Calculated properties

LAK on r2SCAN geometries gives a Zn atom (bonded to 5 O; 3.26 Å from the defect) at interstitial H (charge +1; as a hydroxyl; nearest metals In at 2.6 Å, In at 2.6 Å, Zn at 2.7 Å, Zn at 2.7 Å and In at 3.0 Å) in a-In–Ga–Zn–O with cation ratio In:Ga:Zn = 5:1:6 (remark: such values missed their lab check; a learned potential made the glass; the sign means little, as η is near 1) a ⁶⁷Zn quadrupolar coupling constant C_Q of -15.0 MHz.